Calculated properties

## hydroxylated (101) face of α-cristobalite (SiO2) bearing 4.9 Q³ silanols per nm², etch step (*O)2ZrF2 + HF(g) + H2O(g) → (*O)ZrF3···*OH + H2O(g) (HF adding across the Zr-O back bond, with H2O as the proton's relay; once the site has reacted with 1 HF; Zr in place of the reacting Si atom; the site also has a dative bond to *OH), 1.63 nm² cell
HSE06-D3(BJ)//r²SCAN+rVV10 results
remark: r2SCAN+rVV10 missed its lab check on barriers; a lower adsorbed state, with the proton already passed, may exist
barrier height ΔE‡ above the adsorbed pre-reaction complex: 0.18 eV
overall reaction barrier, taken as the greatest climb from any state to a later one on the energy profile including desorption: 0.98 eV

## Cl-covered Si(001)-2×1, reaction GeH4(g) + Cl* → H* + GeH3Cl(g) (exchange with a surface group; the two bonds swap partners) at a surface Si atom, 2.36 nm² cell
ωB97M-V//r²SCAN+rVV10 with a CCSD(T) cluster correction results
remark: not checked against measurements
ΔE‡ (from the adsorbed state): 1.76 eV
ETS relative to separated reactants: 1.63 eV
reverse barrier height with respect to the products in their adsorbed state: 1.51 eV
energetic span of the reaction path, desorption included (largest rise from any state to a later one): 1.76 eV